DFT results

| Formula | Case | Theory | Depth of the impurity donor level below the bottom of the conduction band [eV] | Depth ΔE of the deepest defect level from the closer of E_c and E_v [eV] |
|---|---|---|---|---|
| layered perovskite ZnK2F4 | Ba_K | r2SCAN, against HSE06's band edges | 0.78 | 0.78 |